{"compound": "a-InGaZnO4 surface at a coverage of 6.9 OH/nm²", "system": "band of the O-H stretch of hydrogen-bonded OH bonded to Ga and In (one mode per cell) at the reacting site before the step O-H* + O-SiMe2(NMe2)* → (O)2SiMe2* + HNMe2 (earlier: SiMe2(NMe2)2 binds at O-H and loses NMe2 as HNMe2), cell area 1.2 nm²", "method": "DFT (PBEsol)", "remark": "one small patch, and a learned potential made the glass", "average length of the stretching bonds [Å]": 1.065}
{"compound": "Ga2O3 in the amorphous phase", "system": "O atom (bonded to 3 Ga; 3.65 Å from the defect) at interstitial H (charge -1; as a hydroxyl; nearest metals Ga at 2.5 Å, Ga at 2.5 Å, Ga at 2.7 Å, Ga at 2.9 Å and Ga at 3.1 Å)", "method": "DFT (r2SCAN)", "remark": "such values missed their lab check; a learned potential made the glass; metals trap two of the electrons", "nuclear quadrupole coupling constant C_Q of ¹⁷O [MHz]": 6.32, "quadrupolar asymmetry parameter η_Q": 0.23}
{"compound": "AlH(iPr-amd) adsorbed on Al/Cu-terminated θ-CuAl2(101)", "system": "iPr-amd: N,N'-diisopropylacetamidinate", "method": "rev-vdW-DF2", "net adsorbate charge (Bader partitioning of the electron density) [e]": 0.21, "work function change upon adsorption at one adsorbate per 1.88 nm² [eV]": -0.89, "highest adsorbate normal-mode frequency (harmonic approximation) [cm⁻¹]": 3093}
{"compound": "adsorbed Mo(PF3)2 on Si-terminated Mo5Si3(110)", "method": "r2SCAN+rVV10//rev-vdW-DF2", "remark": "the same calculation in rev-vdW-DF2 missed its lab check", "formation energy referenced to solid Mo and gas-phase HF, PH3 and H2 [eV]": -4.84}
{"compound": "product complex of the gas-phase ligand exchange Mo((CH3)3CN)2(N(CH3)2)2 + Al(CH3)3 → Mo((CH3)3CN)2(N(CH3)2)(CH3) + Al(N(CH3)2)(CH3)2", "system": "in the singlet electronic state", "method": "PBE0-D3(BJ)//ωB97X-D3(BJ)", "remark": "not checked against measurements", "298 K enthalpy referenced to the isolated reactants [kJ mol⁻¹]": -167.3}
{"compound": "h-BN-like GaN with 33.3% Gd substitution on the cation sublattice, layers constrained to be planar", "system": "lattice-matched in plane to wurtzite (0001), biaxially strained by -1%, one SQS supercell (Ga32Gd16N48)", "method": "r2SCAN+rVV10", "mean Ga charge state from Bader partitioning, positive for electron loss [e]": 1.60, "mean Gd charge state from Bader partitioning, positive for electron loss [e]": 1.89, "mean N charge state from Bader partitioning, positive for electron loss [e]": -1.70}
{"compound": "P on Si's site near the interface of SiO2 on Si0.75Ge0.25(001) strained to Si", "system": "1.1 Å from interface 1 in a-SiO2, coordinated by 4 O", "method": "hybrid DFT (HSE06)", "remark": "one site in one model; one charge is only metastable; this method missed its lab check; includes rebonding", "ΔQ (+1/0) [amu^½ Å]": 14.0}
{"compound": "AlN(10-10) with NH2 and H coadsorbed one per site on all first-layer Al and N atoms respectively", "system": "band of the N-H stretch of NH bonded to three Al (one mode per cell) at the reacting site after the step N-H* + N-Hf(NH2)3* → (N)2Hf(NH2)2* + NH3 (earlier: HfCl4 binds at N-H and loses Cl as HCl, then NH3 replaces the grafted group's Cl with NH2, releasing HCl (three times)), cell area 0.9 nm²", "method": "rev-vdW-DF2", "remark": "not checked against measurements; the product may have lower forms", "IR intensity per cell with the field normal to the surface [km/mol]": 9.5}